First-principles data

At the rev-vdW-DF2 level, Cr1 Sb2 Se6 (space group R3) shows a density of electronic states g(E) within roughly 0.2 eV on either side of the Fermi level of 0.382 states/eV per atom, a near-E_F spin polarization of 1.68 % and a largest local spin magnetic moment μ_spin of 2.447 μB.